amorphous Ti37Al35Hf28 oxide
functional: r²SCAN
remark: a learned potential made the glass
ε(0): 18.226

a-SiO2-Li2O-Al2O3 (molar ratio 69.3:19:11.8)
functional: r²SCAN
remark: a learned potential made the glass
ε(0): 5.965

a-Se74Ge26
functional: r²SCAN
remark: a learned potential made the glass
ε(0): 7.963

amorphous Ti64Ge36 oxide
functional: r²SCAN
remark: a learned potential made the glass
ε(0): 16.218

amorphous Si71Ba29 oxide
functional: r²SCAN
remark: a learned potential made the glass
ε(0): 7.498

a-HfO2-ZrO2-Ta2O5 (molar ratio 45.7:40:14.3)
functional: r²SCAN
remark: a learned potential made the glass
ε(0): 21.210

a-SnO2-Al2O3-In2O3 (molar ratio 66.7:20.7:12.7)
functional: r²SCAN
remark: a learned potential made the glass
ε(0): 13.127

a-Al2O3-SiO2 (molar ratio 37:63)
functional: r²SCAN
remark: a learned potential made the glass
ε(0): 6.142